Simulation summary

With DFT (r2SCAN), we obtain for Au in Fm-3m (in shear on (111) along [-1-12], other stresses relaxed) (remark: past the first instability in r2SCAN) a stored elastic energy under 10.5% shear deformation of 9.3 meV/atom, a stored elastic energy under 12.2% shear deformation of 12.4 meV/atom, a stored elastic energy under 14% shear deformation of 15.6 meV/atom, a stored elastic energy under 15.7% shear deformation of 18.7 meV/atom, a stored elastic energy under 17.5% shear deformation of 22.1 meV/atom and a stored elastic energy under 21% shear deformation of 28.2 meV/atom.

With r2SCAN+rVV10, we obtain for a free-standing (100) film of 10 cation layers cut from brookite (Pbca) TiO2 (indexed on a 9.2 × 5.4 × 5.1 Å cell, bare) (remark: the same calculation in HSE06 missed its lab check; the k-mesh can miss a band edge) an ionisation potential from the bulk valence band maximum averaged over the two faces of 7.98 eV.

With DFT (r2SCAN), we obtain for the fcc Ir(111) / D513 Ni2Al3(11-20) junction (listed from the bottom up, matched at 11:2 surface cells, strained by up to 2.6%, each crystal's close-packed rows turned from the last one's by 2°) (remark: this method missed its lab check; an idealized interface) a work of adhesion between bottom Ir and top Ni2Al3 of 4.29 J/m2.

With ωB97M-V//ωB97X-D3(BJ), we obtain for gaseous CaCl (name: calcium monochloride) a Ca 4s weight in the excess-electron MO of the relaxed anion of 86 %, an added-electron orbital character not attributable to occupied free-atom shells (geometry-optimized anion) of 10 % and an RMS orbital radius of the additional electron in the relaxed negative ion of 2.8 Å.

Calculations on substitutional tungsten on the hafnium site (W_{Hf}) in HfZrO4 (hafnium zirconium oxide) in Pc (net spin 1 μB at charge -3 and 0 μB at charge -4) with DD-r2SCAN (remark: such values missed their lab check) yield a vertical optical ionization energy, electron to the conduction band, initial charge state -4 of 1.70 eV.

Calculations on the gas-phase reaction SiClI3 → SiClI2 + I with ωB97M(2)//PBE0-D3(BJ) yield an enthalpy change for the reaction at 298 K of 284.3 kJ/mol.

Calculations on an O atom (of a hydroxyl; neighbours Ga at 1.90 Å (which has 4 O), Ga at 1.96 Å (4 O); H at 0.995 Å; 0.99 Å from the defect) at an O vacancy holding two H (charge +2; as one H on metal and a hydroxyl; the missing O was bonded to 2 In and 1 Ga; nearest metals Ga at 1.9 Å, In at 2.1 Å, In at 2.2 Å, Ga at 3.2 Å and Ga at 3.2 Å) in amorphous In-Ga-Zn-O (In:Ga:Zn = 1:3:2) with HSE06 ΔSCF on r2SCAN geometries (remark: a learned potential made the glass; without the cell's charged background, about 0.2 eV higher per unit of positive charge) yield an EB(O 1s) − ⟨EB(O 1s, defect-free film)⟩ of 1.48 eV.

Calculations on gaseous GeMe2Cl (name: chlorodimethylgermanium) with ωB97M-V//ωB97X-D3(BJ) yield a Ge 4p weight in the excess-electron MO of the relaxed anion of 46 %, a Ge 4s weight in the excess-electron MO of the relaxed anion of 22 %, a C 2p weight in the excess-electron MO of the relaxed anion of 14 %, a Cl 3p weight in the excess-electron MO of the relaxed anion of 8 %, a H 1s weight in the excess-electron MO of the relaxed anion of 6 % and an RMS orbital radius of the additional electron in the relaxed negative ion of 2.0 Å.

With B2GP-PLYP-D3(BJ)//ωB97X-D3(BJ), we obtain for the gas-phase dissociation HfH(vinyl)3 → Hf(vinyl)3 + H (remark: not checked against measurements) a bond cleavage energy at 0 K of 3.30 eV.

Calculations on MoCl5 adsorbed on a full inhibitor layer of trimethoxy(phenyl)silane (bound by SiPh(OMe)3 → SiC9H13O3* + ½ H2; 1.3 per nm²) on bare Mo(110) surface (1.54 nm² cell) with transition-state theory on rev-vdW-DF2//r2SCAN+rVV10 (remark: not checked against measurements; with estimated vibrations) yield an Arrhenius activation energy for molecular desorption (400 °C) of 3.21 eV, a base-10 logarithm of the rate constant for desorption of the intact molecule in s⁻¹ at 250 °C of -12.9, a base-10 logarithm of the rate constant for desorption of the intact molecule in s⁻¹ at 400 °C of -6.0 and a base-10 logarithm of the rate constant for desorption of the intact molecule in s⁻¹ at 550 °C of -1.6.

Calculations on the reaction Ti(N(CH3)2)2N* → Ti(N(CH3)2)2* + N* on N/Ti-terminated TiN(100) with harmonic transition-state theory on RPBE//rev-vdW-DF2 (remark: the program warned about an electronic state) yield a log10 k_fwd (s⁻¹) at 200 °C of -20.4, a log10 k_fwd (s⁻¹) at 300 °C of -14.5, a log10 k_fwd (s⁻¹) at 400 °C of -10.4 and a lg(k_rev/s⁻¹) at 300 °C, site-normalised, unit coverages of 10.5.

With rev-vdW-DF2//r2SCAN+rVV10, we obtain for HCl adsorbed on GaN(10-10), with one F on each top Ga and one H on each top N (coverage 1.01 per nm², intact) (remark: not checked against measurements; at best metastable, as a reacted form is lower in r2SCAN+rVV10) an adsorption energy (negative if bound) of -0.41 eV.

With B3LYP-D4/C-PCM with 12 explicit outer waters, we obtain for [TiOCl2(OH)2(H2O)]2− in water (octahedral, singlet) (remark: a species often fell apart among outer waters) a mean length of the Ti–Cl bonds of 2.910 Å, a mean Ti–oxo bond distance of 1.687 Å, a mean bond length ⟨Ti–OH⟩ of 1.892 Å, a mean Ti–O(aqua) distance of 2.117 Å, a H-bond count with outer waters (solute as donor) of 3 and a hydrogen-bond number NHB (donor: outer waters, acceptor: solute) of 9.

With ωB97M-V//ωB97X-D3(BJ), we obtain for gaseous BMe(NH2)2 (name: diamino(methyl)borane) a ΔE for cation relaxation from the neutral equilibrium structure of -0.11 eV.

Calculations on the lithium–vacancy complex (Li_{i}–v_{Si}) in quartz (SiO2) in P3_221 (charge -2, spin 1/2, about C1 symmetry, nucleus: O with 2 Si at 1.61 to 1.64 Å, 2.62 Å from the atom with the most spin) with hybrid DFT (HSE06) (remark: HSE06, which gave the structure, may spread the hole too far) yield a smallest-magnitude principal value of the ¹⁷O hyperfine tensor of -9.39 MHz, a ¹⁷O principal hyperfine coupling constant (middle by magnitude) of -9.62 MHz, a largest-magnitude principal value of the ¹⁷O hyperfine tensor of -16.8 MHz and an A_iso^core(¹⁷O) of 1.58 MHz.

Calculations on gaseous PH2Br (name: bromophosphine) with B2GP-PLYP-D3(BJ)//ωB97X-D3(BJ) yield a vertical ionization energy of 9.88 eV.

Calculations on a Zn atom (bonded to 3 O; 3.52 Å from the defect) at interstitial H (charge +1; as a hydroxyl; nearest metals Zn at 2.5 Å, In at 2.6 Å, Zn at 2.6 Å, In at 2.8 Å and In at 3.0 Å) in low-density a-InGaZnO4 model with ρ = 4.75 g·cm⁻³ with DFT (r2SCAN) (remark: such values missed their lab check; a learned potential made the glass) yield a ⁶⁷Zn C_Q of -47.0 MHz and a quadrupole asymmetry parameter η of 0.82.

Calculations on a surface O atom (bonded to H and 2 Al, and to Hf of the adsorbate; donating an H bond to O; 1.4 Å below the adsorbate-free surface's top heavy atom) beside intact adsorbed HfF4 on OH-terminated amorphous Al2O3 (7.2 OH nm⁻²) (coverage 0.90 per nm²) with r2SCAN ΔSCF on r2SCAN+rVV10 geometries (remark: its lab check passed, but had no case like this; one small patch, and a learned potential made the glass; the surface is metastable, as it has a lower form; a bond of the surface opens) yield a BE(O 1s) relative to E_vac of the surface prior to adsorption (single-line experimental calibration) of 537.32 eV, an EB(O 1s) − EB(substrate O 1s) of 1.28 eV, an initial-state term of ΔEB(O 1s) relative to the substrate line of 0.75 eV and an O 1s XPS shift due to final-state effects, measured from the substrate's own peak of 0.53 eV.

Calculations on the elementary step SiH2F2* → SiHF2* + H* on Si-terminated MoSi2(10-11) (hexagonal phase) with RPBE//rev-vdW-DF2 (remark: not checked against measurements; the surface itself rearranges; a pose with a barely broken bond is lower) yield a ΔEr (each adsorbed species calculated separately) of -0.27 eV.

Calculations on the hydrogen–vacancy complex (H_{i}–v_{Al}) in wurtzite AlN (charge -2, Cs symmetry, local vibrational mode: the 2nd highest of 3, a bend or wag of H across its bond to N) with RPBE at r2SCAN's lattice yield a harmonic vibrational frequency of 988 1/cm.

Calculations on Sn-doped tetragonal HfO2 (P42/nmc) with 6.25% of the cation sites substituted (clamped to the polar phase's (001) plane at -2% biaxial strain, in its own lowest orientation, one quasi-random Hf30Sn2O64 cell) with DFT (r2SCAN) (remark: not checked against measurements; the tetragonal cell is distorted, and is tetragonal only on average) yield a shortest edge length of the pseudo-cubic unit cell of 4.927 Å, an intermediate pseudocubic lattice constant of 5.150 Å and a pseudocubic long-axis length of 5.281 Å.

Calculations on an O atom (neighbours In at 2.13 Å (which has 5 O), Ga at 2.16 Å (5 O), In at 2.22 Å (5 O), In at 2.27 Å (5 O)) in amorphous In-Ga-Zn-O (In:Ga:Zn = 3:1:1) (defect-free, quenched sample 2, 1 eV broadening, energy scale calibrated to ZnO's measured peak) with LAK with a full core hole on r2SCAN geometries (remark: not checked against measurements; a learned potential made the glass) yield a maximum cross-section σ_max of the 1st of 4 O K-edge absorption peaks of 1.09 Mb, a peak absorption cross section at the oxygen K edge (2nd peak out of 4) of 0.53 Mb, an O K-edge absorption cross section at the 3rd of 4 peaks of 0.75 Mb and an absolute height of the 4th of 4 oxygen K-edge XAS peaks of 0.35 Mb.

With r2SCAN-D4//ωB97X-D3(BJ), we obtain for cleavage of the CHI–H bond in gas-phase CH2I (remark: not checked against measurements; a ground state's spin is unsure) a bond cleavage energy at 0 K of 4.62 eV.

Calculations on the reaction HfCl4 → HfCl3* + Cl* on bare Rh(111) surface (0.99 nm² cell) with optB88-vdW//r2SCAN+rVV10 (remark: not checked against measurements; its electronic state is in doubt; r2SCAN+rVV10's magnetism here may be an artefact) yield a ΔE, separated reactants → adsorbed products of -1.99 eV.